Calculated properties

crystal, symmetry, theory, result, observed
Sr4S2BrCl3, "Cm, #8", PBEsol, polycrystalline transverse sound velocity 1.718 km s⁻¹; elastic Debye temperature θ_D 182.1 K, -
niobium oxide (NbO2), "Cm, #8", HSE06+D3(BJ), calculated band gap E_g 0.00 eV, NbO2 (I41/a): band gap 0.88 eV